formula & space group & theory & remark & heat of formation [eV per atom] \\
\hline
monoclinic Si$_7$GeC$_3$Sn$_3$ & Cm, no. 8 & PBE & - & 0.48 \\
Li4InGa3Se8 & R3m & PBE & - & -0.81 \\
vacancy-ordered double perovskite SnCs$_2$I$_6$ & - & PBEsol & - & -1.15 \\
Cs2Mg2BrCl2I3 & Pm & MACE-MPA-0 (machine-learned potential) & - & -1.71 \\
NaLiTaNbO6 & R3 & SCAN & doubtful: it includes the strain energy of another functional's geometry & -2.88 \\
monoclinic WTaSi$_4$ & C2/m, no. 12 & PW91 & doubtful: it includes the strain energy of another functional's geometry & -0.33 \\
InGaBP3 & P3m1 & PBEsol & - & -0.02 \\
CsRbB2C14 & Imm2 & PW91 & doubtful: it includes the strain energy of another functional's geometry & -0.22 \\
monoclinic BiScLi$_2$S$_4$ & C2/m, no. 12 & MACE-MPA-0 (machine-learned potential) & - & -1.25 \\
BaGa5 & P6/mmm & r2SCAN & - & -0.29 \\
monoclinic GaAl$_2$In$_3$As$_3$Sb$_3$ & Cm, no. 8 & r2SCAN & - & -0.27 \\
Ti3Nb3Al2C4 & P3m1 & PBEsol & - & -0.75 \\